First-principles data

At the DFT-r2SCAN level, a bismuth dopant on a tin site (Bi_Sn) in δ-AuSn (1 in 16) shows a substitution energy of 0.31 eV.
According to PET-OMat-S (machine-learned potential), a magnesium dopant on an indium site (Mg_In) in CInTi2 (P63/mmc, #194) (1 in 8) has a substitution energy of 0.67 eV.
According to DFT-PBE, a boron dopant on a silicon site (B_Si) (site 5 of 11) in PbSi11 (P3m1, #156) (1 in 44) (remark: doubtful: it includes the strain energy of another functional's geometry) has a substitution energy of 0.45 eV.
According to PET-OMAD-S (machine-learned potential), an arsenic dopant on a tellurium site (As_Te) in platinum ditelluride (P-3m1, #164) (1 in 18) has a substitution energy of 0.31 eV.
According to PET-OMat-S (machine-learned potential), a tin dopant on an indium site (Sn_In) (next to 3 As and 1 P) in CuPt-ordered InP0.5As0.5 (R3m, #160) (1 in 14) has a substitution energy of 0.38 eV.
According to DFT-PBEsol, a tin dopant on a gallium site (Sn_Ga) (site 1 of 3) in ordered Ga1.5Al0.5O3 (R3, #146) (1 in 12) (remark: doubtful: it includes the strain energy of another functional's geometry) has a substitution energy of 2.53 eV.
According to DFT-PBEsol, a bismuth dopant on a zirconium site (Bi_Zr) in rocksalt zirconium monocarbide (Fm-3m, #225) (1 in 16) has a substitution energy of 7.47 eV.
According to DFT-PBE, N substituting for O (next to 2 Zr) in Ba2ZrTiO6 (P4mm) (1 in 24) has a substitution energy of 5.56 eV.
At the DFT-PBEsol level, B substituting for C in V2AlC MAX phase (P63/mmc) (1 in 8) shows a substitution energy of 0.81 eV.
According to DFT-PBEsol, O substituting for N in TaMoN2 (P-3m1) (1 in 18) has a substitution energy of -0.85 eV.
According to SCAN, an antimony dopant on a cadmium site (Sb_Cd) (site 1 of 2) in Cd2O6SnTi (R3, #146) (1 in 8) (remark: doubtful: it includes the strain energy of another functional's geometry) has a substitution energy of 2.05 eV.
At the DFT-PBEsol level, a carbon dopant on a nitrogen site (C_N) (site 3 of 8) in ordered Ge0.5Si2.5N4 (Pm, #6) (1 in 16) shows a substitution energy of 3.57 eV.